C interstitial defect in the vicinity of the nitrided SiO₂/4H-SiC{0001} polar-face interface, 0.6 Å into the amorphous SiO2 from interface 2, the C face, (000-1), of 4H-SiC against nitrided SiO2, bonded to 1 C + 3 Si at charge +2, bonded to 1 C + 2 Si at charge -4 by r²SCAN (remark: one site in one model; one charge is only metastable; its depth differs with its charge; the same calculation in HSE06 missed its lab check) => Fermi level above the 4H-SiC VBM at which charge states +2 and +1 have equal formation energy -0.11 eV